Within DFT-LDA, neutral V_K in rhombohedral TlKCl2 [R-3m] (relative to the pure elements, supercell of 28 atoms) (remark: doubtful: it includes the strain energy of another functional's geometry) is found to have a formation enthalpy of 4.6 eV.
Neutral Se_S (site 3 of 3) in trigonal MoTaS3Se [P-3m1] (relative to the pure elements, supercell of 36 atoms) was studied in r²SCAN+rVV10, where its formation enthalpy equals 0.6 eV.
Within optB88-vdW, neutral Ni_Zr in orthorhombic InNiZrSe3 [Cmcm] (relative to the pure elements, supercell of 36 atoms) (remark: doubtful: it includes the strain energy of another functional's geometry) is found to have a formation enthalpy of 4.4 eV.
Within r²SCAN, neutral He_i in monoclinic AlNaAsO4F [C2/c] (relative to the pure elements, supercell of 32 atoms) is found to have a formation enthalpy of 1.0 eV.
Within HSE, neutral Ag_As in rhombohedral AgAsO3 [R-3] (relative to the pure elements, supercell of 30 atoms) (remark: doubtful: it includes the strain energy of another functional's geometry) is found to have a formation enthalpy of 7.4 eV.
Within HSE, neutral V_As in cubic Mg4As3 [I-43d] (56-atom cell, Mg-rich growth conditions) (remark: doubtful: it includes the strain energy of another functional's geometry) is found to have a formation enthalpy of -2.1 eV.
Neutral V_O in rhombohedral TiCaO3 [R-3] (relative to the pure elements, supercell of 40 atoms) was studied in DFT-LDA (remark: doubtful: it includes the strain energy of another functional's geometry), where its formation enthalpy equals 6.3 eV.
Within r²SCAN+D4, neutral As_P (next to 1 Al and 3 Ga) in monoclinic Al3Ga5P2As6 [Pm] (relative to the pure elements, supercell of 32 atoms) is found to have a formation enthalpy of 0.2 eV.